- monoclinic hafnium oxide [P2_1/c, no. 14], tantalum at an interstitial site (Ta_i): DFT-HSE06 distance from the Ta atom to its nearest neighbour, O (charge +5) 1.90 Å, distance from the Ta atom to its nearest neighbour, O (charge +4) 1.95 Å, distance from the Ta atom to its nearest neighbour, O (charge +3) 2.04 Å, distance from the Ta atom to its nearest neighbour, O (charge +2) 2.08 Å, distance from the Ta atom to its nearest neighbour, O (charge +1) 2.08 Å, distance from the Ta atom to its nearest neighbour, O (charge 0) 2.07 Å